formula & space group & system & functional & remark & result \\
\hline
clean ($\bar{1}$11) face of ZrO$_{2}$ in the monoclinic phase & - & N atom (bonded to N and C, and to Zr of the surface) of intact adsorbed benzotriazole, surface concentration Γ = 0.75 nm⁻² & PBEsol ΔSCF on r²SCAN+rVV10 geometries & not checked against measurements; less sure, as electrons probably drifted into a level that the hole pulls down & core-level N 1s binding-energy shift (relative to N bonded to N and C in gaseous benzotriazole) 0.61 eV \\
tetragonal TiSrO$_{3}$ & #140 & Tc at the Ti position (Tc$_\text{Ti}$), charge state +1, total spin 1, approximate point group C1 & PBEsol on HSE06 geometries & some of the distortion may be the host's own & total spin population on the O atoms 0.57 electrons; total spin population on the Sr atoms 0.02 electrons; total spin population on the Tc atoms 1.20 electrons; total spin population on the Ti atoms 0.21 electrons \\
zircon-type HfSiO$_{4}$ & - & complex formed by Y at the Hf position and Ti at the Hf position (Y$_\text{Hf}$–Ti$_\text{Hf}$), charge 0, spin 1/2, about C1 symmetry, nucleus: Si with 4 O at 1.61 to 1.67 Å, 3.22 Å from the atom with the most spin & r²SCAN on HSE06 geometries & the isotropic part lacks core polarization & Fermi-contact hyperfine coupling a for silicon-29 16.1 MHz; anisotropic ²⁹Si hyperfine constant b (A∥ = a + 2b) -0.58 MHz \\
α-cristobalite SiO$_{2}$(101) slab bearing 4.9 single silanols (≡Si-OH) per square nanometer of surface & - & band of the rock of CH3 bonded to O (4 modes per cell) at the reacting site after the step O-Hf(OMe)3* + H2S → O-Hf(OMe)2(SH)* + MeOH (earlier: Hf(OMe)4 monomer binds at O-H and loses OMe as MeOH), 1.6 nm² supercell & PBEsol & not checked against measurements; the product may have lower forms & IR intensity per cell from the dynamic dipole normal to the surface 69 km/mol \\
an extra F atom in amorphous Cu50Ta50 & - & in one cell, at the highest saddle of the easiest endless path, with nearby atoms Cu 2.04, Ta 2.07, Ta 2.17, Cu 2.25 Å away & r2SCAN & a learned potential made the glass & Bader charge Q$_{B}$ of fluorine -0.81 e; approximate partial volume of F 11.8 Å³; displacement of the most displaced host atom (Cu) 1.07 Å \\
NH$_{2}$/H-terminated GaN(10$\bar{1}$0) (one NH$_{2}$ on each surface Ga, one H on each surface N) & - & gain peak (mostly the symmetric C-H stretch of CH3 bonded to Si) in the infrared difference spectrum (after less before, reacting groups only, field normal to the surface, 20 cm-1 line width) of the step N-H* + SiMe3(NMe2) → N-SiMe3* + HNMe2, 1.0 nm² supercell & r²SCAN+rVV10 & the product may have lower forms & harmonic frequency 3002 cm^-1 \\
Mg on the Ru site at the Σ3 (111)[1$\bar{1}$0] symmetric tilt grain boundary of CsCl-type RuAl & - & solute concentration per unit boundary area: 6.49 nm⁻² & LAK + Landauer transport & the same calculation in r2SCAN missed its lab check on pure metals' clean boundaries; the solute changed the boundary's structure; may not be converged & increase in resistance-area product over the clean boundary 1.86 fΩ m²; ASR (area-specific resistance) 3.39 fΩ m²; mean electron reflectivity 82.4 %; area-normalized Landauer conductance 0.2434 ×10¹⁵ S/m² \\
8-formula-unit SrZrO$_{3}$ perovskite supercell with 1 Mg substituted for Sr & - & stress-free, space group Pm, pseudocubic axes a ≤ b ≤ c & PBEsol & the same calculation in PBEsol on the r2SCAN+rVV10 structure missed its lab check & ion-clamped dielectric constant in the a direction 4.66; ion-clamped dielectric constant along b 4.59; clamped-ion dielectric constant in the c direction 4.59 \\
ordered Hf$_{0.5}$Zr$_{0.5}$O$_{2}$ & #7 & W at the Hf position (W$_\text{Hf}$), polar orthorhombic phase, Hf and Zr in alternate (001) planes, charge +1, spin 1/2, about C1 symmetry, nucleus: Zr with 7 O at 2.02 to 2.27 Å, 3.42 Å from the atom with the most spin & PBEsol on HSE06 geometries & - & spin-up minus spin-down electron count in the atom's Voronoi cell 0.014 electrons \\
reaction H2O* + O* → 2 OH* on Si-terminated TaSi2(10-12) precovered with 11.8 O per nm² & - & 1.53 nm² surface supercell & harmonic transition-state theory on rev-vdW-DF2 & this method missed its lab check on clean surfaces' barriers; the surface itself rearranges; the layer rearranges into a lower form than its reference; the layer has a lower arrangement that the search missed; the barrier may be too low, as DFT didn't follow the whole path & log10 of the forward rate constant in s⁻¹ at 200 °C, per site at unit coverages 8.3; log10 of the forward rate constant in s⁻¹ at 300 °C, per site at unit coverages 9.0; log10 of the forward rate constant in s⁻¹ at 400 °C, per site at unit coverages 9.5; log10 of the reverse rate coefficient in s⁻¹ per surface site at 300 °C, for unit coverages of the reacting species -8.1 \\
O vacancy holding one H in amorphous In-Hf oxide (In:Hf = 5:1) & - & q = +1, H–Hf = 2.11 Å, H–In = 2.23 Å, nearest O at 2.40 Å from H & r2SCAN & a learned potential made the glass; this method's wavenumbers just missed their lab check & ω$_{max}$ of H (harmonic) 1076 cm^-1; QTAIM charge of H -0.57 e \\
C atom in an interstitial position near the boundary between nitrided SiO$_{2}$ and 4H-SiC polar faces & - & 0.6 Å into the amorphous SiO2 from interface 2, the C face, (000-1), of 4H-SiC against nitrided SiO2, bonded to 1 C + 1 O at charge +2, bonded to 1 C + 1 O + 1 Si at charge -2, Fermi level at the VBM of 4H-SiC, against graphite & HSE06 & one site in one model; includes a wider rearrangement of the stack; the defect moves or rebonds away from this site; not checked against measurements & E$_{f}$ (q = -1) 5.40 eV; E$_{f}$ (q = -2) 9.66 eV \\
free-standing HfO$_{2}$ slab (parent phase: polar orthorhombic Pca21, orientation: (100), cation layers: 6) & - & P ∥ c, 2 NH$_{3}$(ads) per face, 25 Å² cell & one-shot HSE06 on r²SCAN+rVV10 orbitals and geometries & not checked against measurements; it may have no barrier to the lower form; sensitive to the arrangement of H; only metastable; the k-mesh can miss a band edge & bulk-referenced electron affinity (average of the two surfaces) -1.22 eV \\
Na at an Zr site in a-Zr$_{41}$Si$_{11}$N$_{48}$ & - & mean of the per-site values & PBEsol on r²SCAN geometries & not checked against measurements; a learned potential made the glass; some hops don't start from their lowest state; some hops differ from the host atom's; sites were chosen for an easy hop of the host's atom & solute–vacancy binding energy for an adjacent Zr vacancy (positive = attraction) -0.87 eV \\
TiSi & #62 & Al diffusing interstitially, lattice constants b < c < a & PBEsol on r²SCAN geometries & not checked against measurements & E$_{m}$ along [100] 2.21 eV; 3D migration barrier 2.23 eV; transition-state solution energy of Al, highest saddle, vs. elemental bulk Al 6.40 eV; energy of the true interstitial relative to the lowest-energy configuration, in which it occupies a host site 0.46 eV; diffusion barrier between interstitial sites, excluding paths that rest on a host atom's site 1.77 eV \\
thermal-mode ALD of Ti$_{5}$Si$_{3}$, step 1 TiCl$_{4}$, step 2 SiH$_{4}$, step 3 H$_{2}$, on the Ti$_{5}$Si$_{3}$(0001) growth surface with both Si and Ti in the terminating layer & - & doses: 10 Pa for 2 s then 100 Pa for 10 s then 100 Pa for 10 s, with 5 s purges & a mean-field microkinetic model on RPBE//rev-vdW-DF2 (worse than guessing on published processes) & this model missed its lab check; some by-products' volatility is assumed; self-limited growth & net growth per cycle of silicon at a deposition temperature of 200 °C 0.24 atoms/nm²; net growth per cycle of titanium at a deposition temperature of 200 °C 0.30 atoms/nm² \\